First-principles data

[SOGGA] CdHgZn₈Se₆Te₄ in No. 5: V/N = 25.4 Å³ per atom
[GGA-PBEsol] FePt₂Ni in No. 123, biaxially strained by -0.75% in the (001) plane: V/N = 13.1 Å³ per atom